Calculated properties

Compound  Symmetry  Case  Theory  Remark  Result
ordered VMoS$_2$Te$_{1.5}$Se$_{0.5}$  Pm  -  MACE-MPA-0 (machine-learned potential)  doubtful: it includes the strain energy of another functional's geometry  formation enthalpy -0.58 eV/atom
ScBiO4  P2/c  (001) surface, 10.6 Å film  r2SCAN  -  ionisation energy 7.23 eV